DFT results

According to mBJ, ordered Mg$_{0.4}$Zn$_{0.6}$O (R3m) has a mean electron mass of 0.39 m_e.